Calculated properties

With r2SCAN on r2SCAN+rVV10 geometries, we obtain for a surface Ti atom (bonded to 5 N, and to C of the adsorbate; 0.1 Å above the adsorbate-free surface's top heavy atom) beside intact adsorbed pyridine on clean TiN(100) (coverage 0.86 per nm²) a ground-state partial charge on Ti from Bader analysis of 1.89 e and a Q_Bader of Ti (final state, incl. core-hole charge) of 1.52 e.